Simulation summary

gaseous TaHCl⁺, triplet, cation of: chlorohydridotantalum | r2SCAN-D4//ωB97X-D3(BJ) (remark: the singlet is spin-contaminated, so the true gap is probably about twice this) | Eel(S = 0) − Eel(S = 1): 0.21 eV
elementary step Al(C2H5)3* + IrF6* → Al(C2H5)3F* + IrF5* on Al/Ir-terminated IrAl(110) | r2SCAN+rVV10//rev-vdW-DF2 (remark: this method puts whole depositions too far uphill; a bond is so stretched that an adsorbate may be little more than its pieces; the surface itself rearranges) | ΔE_rxn (species adsorbed separately): -2.80 eV
otherwise H-covered Si(001)-(2×1) with SB steps (rebonded), reaction AsH3(g) → AsH2* + H* (dissociative adsorption) at two neighbouring rebonded atoms at a step's foot (bare Si and bare Si), A = 4.73 nm² per surface cell | rev-vdW-DF2//r2SCAN+rVV10 (remark: not checked against measurements) | binding energy before reaction (negative if bound): -0.77 eV | reaction energy relative to the separated reactants: -2.69 eV
the aqueous oxidation of the Si-Si bond of Si(SiH3)2(OH)-SiH3 (a cluster model of silicon) by H2O2, 2 further explicit waters, etchant at 1 mol/L, multistep oxidation | LC-ωPBE-D3(BJ)/SMD//B3LYP-D4 (remark: this method missed its lab check) | effective activation Gibbs energy at 25 °C (maximum rise above the lowest preceding minimum, reactants included): 126.9 kJ/mol | base-10 logarithm of the per-bond Eyring rate in s⁻¹ at 25 °C and an etchant concentration of 1 mol L⁻¹: -9.4
RuO4 adsorbed on hydroxylated monoclinic HfO2(-111), with 2.3 terminal OH and 2.3 bridging OH per nm², coverage 0.76 per nm², intact | r2SCAN+rVV10 | minimum Ru-O distance between adsorbate Ru and surface O: 2.14 Å | minimum O-Hf distance between adsorbate O and surface Hf: 2.14 Å | maximum change in Ru–O bond length upon adsorption: 0.123 Å
Hf–O bond cleavage by H3PO4 in the hafnium silicate cluster model Hf(OH)3-OSi(OH)3 in aqueous solution, 3 additional explicit water molecules, 1 M etchant, pathway in which the metal first binds the incoming group | PBE0-D3(BJ)/SMD//B3LYP-D4 (remark: this method missed its lab check; in ωB97M-V/SMD it lies below a neighboring minimum, so is no barrier from that side; includes the metal's uptake of water; the metal may hold too few waters; forms with a further bridge, which can be much lower, were left out) | Gibbs free energy of the second transition state (H transfer) relative to the separated reactants at 25 °C: -62.2 kJ/mol
gas-phase reaction BH3 → BH + H2 | RPBE//PBE0-D3(BJ) (remark: not checked against measurements) | ΔrH(298 K): 346.3 kJ/mol
the gas-phase reaction dmbd → CH3C(CH2)CCH2 + CH3, dmbd: 2,3-dimethylbutadiene | CCSD(T)//PBE0-D3(BJ) | ΔrH(298 K): 386.1 kJ/mol